crystal	symmetry	case	theory	remark	result
α-quartz silicon dioxide	P3$_{2}$21	fluorine at the oxygen position paired with a fluorine interstitial, charge -1, spin 1/2, about C1 symmetry, nucleus: F with 1 Si at 1.67 Å, part of the defect, 2.8 Å from the atom with the most spin	PBEsol on HSE06 geometries	this charge is never the stable one; in a test radical the isotropic part was over 25% off the all-electron value	¹⁹F isotropic hfc constant 205 MHz; anisotropic ¹⁹F hyperfine constant b (A∥ = a + 2b) 69.2 MHz
monoclinic HfO2	P21/c	F on O's site next to a vacancy of O, charge -2, spin 1/2, on the O site with 4 Hf at a mean 2.20 Å and the O site with 3 Hf at a mean 2.08 Å, about C1 symmetry, nucleus: F with 3 Hf at 2.11 to 2.25 Å, part of the defect, 3.77 Å from the atom with the most spin	PBEsol on HSE06 geometries	in a test radical the isotropic part was over 25% off the all-electron value	¹⁹F isotropic hfc constant 5.38 MHz; anisotropic ¹⁹F hyperfine constant b (A∥ = a + 2b) -0.97 MHz
4H-silicon carbide	P6$_{3}$mc	fluorine at the carbon position paired with a silicon vacancy, 4H polytype, charge 0, spin 1/2, on the hexagonal site of C and the quasi-cubic site of Si, about C1 symmetry, nucleus: F with 2 Si at 1.89 to 1.94 Å, part of the defect, 3.48 Å from the atom with the most spin	DD-PBE0 on HSE06 geometries	-	¹⁹F isotropic hfc constant -8.81 MHz; anisotropic ¹⁹F hyperfine constant b (A∥ = a + 2b) 1.28 MHz; Voronoi atomic spin population ρ 0.002 electrons